Computed values

Q: What does HSE06@PBE give for the (100) surface of PbCdSe2 [Pmn21] (6.1 Å film)?
A: The electron affinity χ is 3.98 eV.

Q: What does DFT (PBE) give for the (010) surface of CdZnSe2 [Cm] (6.2 Å film)?
A: The electron affinity χ is 3.81 eV.

Task: estimate the PBE+D3(BJ) result for a sheet of γ-GaSe [R3m] (1 layer).
Answer: electron affinity χ 3.80 eV
Measurements on GaSe (phase not stated) find an electron affinity of 3.35 eV.

Task: estimate the r2SCAN meta-GGA result for the (010) surface of ScAlN2 [Pmmn] (10.9 Å film).
Answer: electron affinity χ 2.63 eV

Q: What does DFT-LDA give for the ordered Mg0.5Cd0.5S(11-20) surface [#156] (slab thickness = 4.0 Å)?
A: The electron affinity χ is 3.78 eV.

Task: estimate the DFT (PBE) result for the ordered CdSe0.5Te0.5(11-20) surface [#160] (slab thickness = 4.5 Å).
Answer: electron affinity χ 3.54 eV

Q: What does PBE+D3(BJ) give for a two-dimensional (2D) nanosheet of Al2MgH8 [#164] (3L)?
A: The electron affinity χ is 3.23 eV.

Q: What does HSEsol give for a two-dimensional (2D) nanosheet of BiTeCl [#186] (2L) (remark: doubtful)?
A: The electron affinity χ is 5.80 eV.